HSEsol run on B20 osmium monosilicide finished: median photon energy hν for optical transitions = 4.296 eV
r2SCAN meta-GGA run on As3Be2SbSi2 [C2, #5] finished: median photon energy hν for optical transitions = 4.495 eV
DFT (PBEsol) run on cubic boron arsenide finished: median photon energy hν for optical transitions = 5.551 eV
r2SCAN meta-GGA run on Ba2BiO6Sb [C2/m, #12] finished: median photon energy hν for optical transitions = 7.596 eV, excess enthalpy over a mechanical mixture of P-1 BaBiO3 and P-1 BaSbO3 = -141.3 meV/atom
r2SCAN meta-GGA run on Ga2MgN4Sn [Pmm2, #25] finished: median photon energy hν for optical transitions = 6.762 eV
B3PW91 run on Ge8S5Se2Te [Cm, #8] (remark: doubtful) finished: median photon energy hν for optical transitions = 2.844 eV
PBEsol0 run on As6BGa3In2 [Pm, #6] finished: median photon energy hν for optical transitions = 5.180 eV
HSE06+BSE run on cadmium pyroniobate (Cd2Nb2O7) [C2/m, #12] finished: median photon energy hν for optical transitions = 7.572 eV